- [Cu(CH4N2S)(H2O)3]+ in water, distorted tetrahedral, singlet, ligand bound by 1 S; ligand, in any protonation state: thiourea: ωB97M-V/SMD//B3LYP-D4 with no outer waters Wiberg bond order from Cu to the ligand's S 0.34, lowest Wiberg bond order from Cu to water 0.07, highest Wiberg bond order from Cu to water 0.10
- the gas-phase dissociative ionization e⁻ + CF3SH → CF3⁺ + SH + 2 e⁻, parent molecule: trifluoromethanethiol: B2GP-PLYP-D3(BJ)//ωB97X-D3(BJ) (remark: not checked against measurements) thermochemical threshold energy at 0 K 12.22 eV
- gas-phase reaction Ni(tmeda)Cl2 + SiH2Cl2 → NiH(tmeda)Cl + SiHCl3, tmeda: tetramethylethylenediamine: ωB97X-D3(BJ) (remark: a ground state's spin is unsure) Ni-H distance (new bond in the first product) 1.56 Å, Ni-H Mayer bond order (new bond in the first product) 0.90, Hirshfeld charge on the Ni in the first product 0.18 e
- reaction Hf(N(CH3)2)N* → Hf(N(CH3)2)* + N* on Hf/N-terminated HfN(100): rev-vdW-DF2 (remark: the saddle has no imaginary mode on a rigid slab; the program warned about an electronic state) Hf-N distance in the transition state (breaking bond) 3.09 Å, net Bader charge on the adsorbate in the transition state -1.22 e, zero-point correction to the forward barrier -0.03 eV
- Si(110):H (1 H per top Si), etch step (*Si)(*SiH)2SiF + HF(g) + HF(g) → (*Si)(*SiH)SiF2 + *SiH2 + HF(g) (HF breaking the Si-Si chain bond, with a second HF as the proton's relay), computational cell spanning 1.25 nm² in the surface plane: RPBE//r2SCAN+rVV10 (remark: r2SCAN+rVV10 missed its lab check on barriers; a lower path may exist) activation barrier (from the adsorbed state) 2.29 eV, transition-state energy (relative to the separated reactants) 1.99 eV, reverse barrier (from the adsorbed products) 1.85 eV
- Al-Sc compound Al3Sc in Pm-3m, Sc_i: r2SCAN (remark: not checked against measurements; its lowest form is Sc on Al's site plus Al interstitial) effective formation energy (stoichiometric crystal at 300 °C) 4.33 eV, binding energy (positive if they attract) (Sc on Al's site and Al interstitial) 0.53 eV
- sixth transition state in the aqueous cleavage of the Si-N bond of Si(NH2)3-N(CH3)SiH3 (a cluster model of SiCN) by acid hydrolysis with H3O⁺, 3 further explicit waters, etchant at 1 mol/L, associative path; at this point: H transfer: ωB97M-V/SMD//B3LYP-D4 Si-N Wiberg bond order (bond to the leaving group) 0.44, intrinsic atomic orbital charge on the central Si 1.72 e, intrinsic atomic orbital charge on the leaving N -0.78 e
- otherwise clean Si(001)-2×1 with rebonded SB steps, reaction H* + H* → H2(g) (recombinative desorption) at the two atoms of the upper terrace's last dimer (Si-H and Ge-H), 4.73 nm² cell: r2SCAN+rVV10 (remark: not checked against measurements; other bonds change too; the steps were kept buckled, though a level form with spins is lower in some methods) reaction energy (to the separated products) 1.57 eV
- monoclinic HfO2 in P21/c, interstitial Ru, net spin 1 μB at charge -1 and 0 μB at charge -2: r2SCAN (remark: one charge is never the lowest (negative U); such values missed their lab check) relaxation energy (charge -1, from the geometry of charge -2) 0.94 eV, Huang Rhys factor (charge -1, from the geometry of charge -2) 27, effective phonon energy (charge -1, along the -1/-2 configuration coordinate) 28 meV, relaxation energy (charge -2, from the geometry of charge -1) 0.89 eV, Huang Rhys factor (charge -2, from the geometry of charge -1) 25, effective phonon energy (charge -2, along the -1/-2 configuration coordinate) 28 meV
- amorphous Al2O3 surface at a coverage of 7.2 OH per nm², Si atom (bonded to 2 H and I, and to O of the surface) of intact adsorbed SiH2I2, adsorbed at a surface density of 0.90 × 10¹⁴ per cm²: PBEsol ΔSCF on r2SCAN+rVV10 geometries (remark: its lab check passed, but had no case like this; one small patch, and a learned potential made the glass; the surface is metastable, as it has a lower form; partly dissociated, with a bond stretched by over 18%; a bond of the surface opens) core-level Si 2p3/2 binding energy (from the vacuum level of the adsorbate-free surface, calibrated to one measured line) 107.02 eV
- Σ25 (430)[001] symmetric tilt grain boundary in fcc Ir: r2SCAN shortest Ir-Ir distance 2.37 Å
- bare Ru(0001), C atom (bonded to H and 2 C, and to Ru of the surface; C-C 1.44 Å, C-surface Ru 2.17 Å; one of 2 alike) of intact adsorbed PhSH, coverage 0.99 per nm²: PBEsol ΔSCF on r2SCAN+rVV10 geometries (remark: its lab check passed, but had no case like this; at best metastable, as a reacted form is lower) core-level C 1s binding energy (from the Fermi level, calibrated to one measured line) 284.37 eV
- gallium nitride (GaN), Sc_Ga–Va_Ga complex, total magnetization (μB): 1 for q = -2, 0 for q = -3: r2SCAN mass-weighted displacement ΔQ between the charge states (-2/-3) 1.45 amu^½ Å, largest displacement of an atom between the charge states (-2/-3) 0.09 Å
- HCl/β-Si3N4(0001) adsorption system with site densities of 6.0 per nm² for NH2 and 6.0 per nm² for NH, associative (non-dissociative) adsorption at 0.67 nm⁻²: ωB97M-V//r2SCAN+rVV10 (remark: not checked against measurements; at best metastable, as a reacted form is lower in r2SCAN+rVV10) adsorption energy (negative if bound) -0.14 eV
- gaseous CHI3, name: triiodomethane: r2SCAN-D4//ωB97X-D3(BJ) (remark: this method's mean absolute error is over its lab check's limit) vertical ionization energy 8.67 eV
- 4H-CSi, C_i, 4H polytype, charge -1, spin 1/2, about Cs symmetry, nucleus: Si with 4 C at 1.78 to 1.90 Å, 2.53 Å from the atom with the most spin, mean of 2 alike: DD-PBE0 on HSE06 geometries (remark: the isotropic part lacks core polarization) isotropic ²⁹Si hyperfine coupling a -105 MHz, axial ²⁹Si hyperfine coupling b (A∥ = a + 2b) -7.40 MHz
- Mo in Im-3m, free-standing (111) slab, 1.82 nm thick,, [10-1] transport, 20 ML slab, 300 K: RPBE on rescaled r2SCAN geometries (remark: not checked against measurements) ballistic conductance per width 9.51 G₀/nm, ballistic conductance per cross-sectional area 0.402 ×10¹⁵ S/m², ratio to the bulk's ballistic conductance per area 0.344, ratio to the bulk's conductivity (at the same constant relaxation time) 0.142
- Si3Ge:Sb (P-4m2, [Sb] = 3.8×10²⁰ cm⁻³, 3.12% of Ge sites), ordered alloy, periodically repeated neutral dopants, lattice constants fixed at the undoped r2SCAN values, no SOC: LAK on r2SCAN geometries (remark: the same calculation in HSE06 missed its lab check) optical effective mass (undoped host with as many electrons in rigid bands) 0.440 m_e, unscreened plasma energy (undoped host with as many electrons in rigid bands) 1.09 eV
- amorphous InGaZnO4 with 6.9 OH per nm², surface Ga atom (bonded to 4 O, and to O of the adsorbate; 2.4 Å below the adsorbate-free surface's top heavy atom) beside intact adsorbed HCOOH, coverage 0.86 per nm²: r2SCAN on r2SCAN+rVV10 geometries (remark: one small patch, and a learned potential made the glass; the surface is metastable, as it has a lower form) Bader charge of Ga (ground state) 1.94 e, Bader charge of Ga (with the core hole, counting its charge) 2.32 e
- gas-phase abstraction Ru(CH2CHCHCH2)(PhEt) + Cl → Ru(cyclo[C(CH2CH2)CHCHCHCHCH])(CH2CHCHCH2) + HCl, PhEt: ethylbenzene: r2SCAN-D4//ωB97X-D3(BJ) (remark: the same calculation in ωB97M-V missed its lab check on transition metals' reaction enthalpies) reaction enthalpy at 298 K -26.0 kJ/mol
- CH3NHC* ⟶ CH3NC* + H* at the Ni-terminated (100) facet of δ-phase Ni2Si (lattice constants b < a < c): r2SCAN+rVV10//rev-vdW-DF2 (remark: not checked against measurements) reaction energy (each species adsorbed separately) -0.22 eV
- F⁺ fragment ion production via e⁻ + CF2ClCF2Cl → CF2ClCFCl + F⁺ + 2e⁻ in the gas phase, parent molecule: 1,2-dichlorotetrafluoroethane: CCSD(T)//ωB97X-D3(BJ) thermochemical threshold energy at 0 K 22.26 eV
- rutile GeO2 in P4_2/mnm, In_Ge: r2SCAN unpaired electrons (charge 0) 1, unpaired electrons (charge -1) 0.0
- B_Al defect 4.3 Å beneath the Al/Rh-terminated (110) surface of RhAl: RPBE on rescaled rev-vdW-DF2 geometries (remark: the same calculation in rev-vdW-DF2 missed its lab check on pure metals) substitution energy (B taken from gaseous BH3 minus 3/2 H2, Al returned to solid Al) 1.98 eV